Simulation summary

With LAK on r2SCAN geometries, we obtain for an O atom (bonded to 1 In and 2 Ga; 3.22 Å from the defect) at an O vacancy holding one H (charge -1; as H on metal; the missing O was bonded to 2 In and 1 Ga; nearest metals In at 1.9 Å, In at 2.5 Å, Ga at 3.1 Å, Ga at 3.7 Å and Ga at 3.8 Å) in amorphous form of InGaZnO4 (remark: such values missed their lab check; a learned potential made the glass; it may ionize in a larger cell; metals trap two of the electrons, and in HSE06 such forms are almost never as stable as charge +1) a nuclear quadrupole coupling constant C_Q of ¹⁷O of 4.43 MHz.